DFT results

compound & space group & system & theory & remark & result \\
\hline
titanium monosilicide (TiSi) & Cmmm, #65 & +2.4% equibiaxial strain in (100) & PBE & - & density of states within about 0.2 eV of the Fermi level 0.582 states/eV per atom; energy relative to the unstrained cell 10.13 meV/atom; mean in-plane stress, positive in tension 4.404 GPa \\
TaN & P63/mmc & on the lattice of MoN & PBE & - & density of states within about 0.2 eV of the Fermi level 0.207 states/eV per atom \\
ReSSe & R3m, #160 & - & r²SCAN+D3(BJ) & - & density of states within about 0.2 eV of the Fermi level 0.910 states/eV per atom; mean Fermi velocity 2.555 10⁵ m/s \\
Ag$_{2}$PdSn & Pmm2, #25 & - & PBE & - & density of states within about 0.2 eV of the Fermi level 0.367 states/eV per atom \\
FeCo$_{7}$ & P$\bar{6}$m2, #187 & -0.8% equibiaxial strain in (0001) & PBEsol & - & density of states within about 0.2 eV of the Fermi level 0.962 states/eV per atom; spin polarisation near the Fermi level -57.39 %; largest spin moment on one atom 2.345 μB; mean in-plane stress, positive in tension -4.470 GPa \\
RuTaO$_{4}$ & Cmmm, #65 & - & r²SCAN & - & density of states within about 0.2 eV of the Fermi level 0.404 states/eV per atom; spin polarisation near the Fermi level -79.56 %; largest spin moment on one atom 0.595 μB \\
rutile-type tungsten(IV) oxide & - & - & vdW-DF & - & density of states within about 0.2 eV of the Fermi level 0.324 states/eV per atom \\
ZrVS4 & P-6m2 & on the lattice of ZrMoS4 & r²SCAN & doubtful & density of states within about 0.2 eV of the Fermi level 0.126 states/eV per atom; spin polarisation near the Fermi level 29.63 % \\
NiAs-type molybdenum mononitride & P6$_{3}$/mmc, #194 & - & vdW-DF-C09 & - & density of states within about 0.2 eV of the Fermi level 0.811 states/eV per atom \\
ZrWGa$_{6}$ & C2/m, #12 & -1% equibiaxial strain in (010) & vdW-DF-cx & - & density of states within about 0.2 eV of the Fermi level 0.381 states/eV per atom \\
B2 AuZn & - & - & PBEsol & - & density of states within about 0.2 eV of the Fermi level 0.231 states/eV per atom; mean Fermi velocity 14.85 10⁵ m/s; Drude plasma energy (mean over directions) 9.502 eV; resistivity times mean free path, ρλ (mean over directions) 8.152 10⁻¹⁶ Ω m² \\
Ir3Al & Pm-3m & on the lattice of Ir3In & AM05 & - & density of states within about 0.2 eV of the Fermi level 1.136 states/eV per atom; mean Fermi velocity 3.109 10⁵ m/s \\